C₂N₂Se (space group Cmce) by PBEsol (remark: doubtful: it includes the strain energy of another functional's geometry) → heat of formation 0.7 eV/atom
InSbTe₂ (space group C2/m) by LDA (remark: doubtful: it includes the strain energy of another functional's geometry) → heat of formation -0.1 eV/atom
ZnCd₃Se₂Te₂ (space group R3m) by r²SCAN → heat of formation -0.6 eV/atom
Zn₄CuO₅ (space group Immm) by r²SCAN → heat of formation -1.4 eV/atom
MnFeHfGe2 (space group I-4m2) by PBEsol → heat of formation -0.4 eV/atom
IrKS₂ (space group P6₃/mmc) by HSE06 → heat of formation -0.9 eV/atom
Cu₅AuAg₂ (space group Imma) by GAM (remark: doubtful: it includes the strain energy of another functional's geometry) → heat of formation 0.1 eV/atom
CuRbF₆ (space group R3̄) by MS1 → heat of formation -1.5 eV/atom
TiRu4NiAl2 (space group R-3m) by PBEsol → heat of formation -0.5 eV/atom
La2PdCuSi4 (space group Amm2) by MACE-MPA-0 (machine-learned potential) → heat of formation -0.8 eV/atom
ZnInAgGeTe₄ (space group I4̄) by BEEF-vdW (remark: doubtful: it includes the strain energy of another functional's geometry) → heat of formation -0.2 eV/atom
WSi₈ (space group I4/mmm) by PBEsol → heat of formation 0.3 eV/atom
PbNa₂SiSe₄ (space group I4̄2m) by PET-OMat-S (machine-learned potential) → heat of formation -0.7 eV/atom
CaBNO₅ (space group P3₁21) by PBEsol → heat of formation -1.7 eV/atom
Pt₆CoMn (space group P4mm) by PBEsol → heat of formation -0.2 eV/atom
TiWTe₄ (space group Cm) by LDA (remark: doubtful: it includes the strain energy of another functional's geometry) → heat of formation -0.3 eV/atom